Simulation summary

When Pt$_2$AgAu$_5$ [I4/mmm, no. 139] (-3% [110] uniaxial strain) is calculated with DFT-r2SCAN (remark: without LO-TO splitting), the maximum zone-center phonon frequency (no LO-TO splitting) is 170 1/cm.